Computed values

amorphous SiO2 with 1.4 free OH groups per square nanometre, reaction Si* + NbF5(g) → [1 Nb in Si's place, with 1 F adsorbed]* + SiF4(g) at a top Si atom (originally bonded to 4 O), 1.45 nm² cell / r2SCAN+rVV10 (remark: not checked against measurements; a state may be metastable; another Si also takes a fifth neighbour, which the equation doesn't show; one patch of a glass that a learned potential made; the site is in a strained three-membered ring; the surface is metastable, as it has a lower form) / reaction energy of the conversion -1.21 eV
(100)-oriented CaO with a clean surface, reaction Ca* + MoF6(g) → [1 Mo in Ca's place, with 4 F adsorbed]* + CaF2(g) at a top Ca atom (originally bonded to 5 O), 1.37 nm² cell / rev-vdW-DF2//r2SCAN+rVV10 (remark: not checked against measurements) / reaction energy of the conversion -4.31 eV